crystal	symmetry	theory	bulk modulus B0 [GPa]
Mn4AlSb4	I4/m	r²SCAN	44
NaSr4O4F	I4/m	PBEsol	76
Sm4(HO2)(SeO4)4(OH)3·4H2O	P1, triclinic	r2SCAN+rVV10	54
CuMg(OH)4	P21/c, monoclinic	r2SCAN+U+rVV10	65
KLa2Y2In2N3	R-3m, rhombohedral	r²SCAN	59
Cu(NO3)2	P21/c	r2SCAN+U+rVV10	33
Hf3WC4	Pm-3m	r²SCAN	278
CoSn2 (cobalt distannide)	I4/mcm, tetragonal	r²SCAN	105
Ag2Te3O8	P-1, triclinic	r²SCAN	46
Tl2NbV5O16	P21/m	r²SCAN	24
Ta2Os5GeB2	P4/mbm, tetragonal	r²SCAN	333
Ba3Ir2Ga3	Cmcm	r²SCAN	42
Rb2GaO2F	Pna21, orthorhombic	r²SCAN	35
ScZr2CN2	P-3m1, trigonal	r²SCAN	235
hexacelsian (barium aluminosilicate)	P-3, trigonal	r²SCAN	89
Mn2Pt2Cu3	C2/m, monoclinic	r²SCAN	163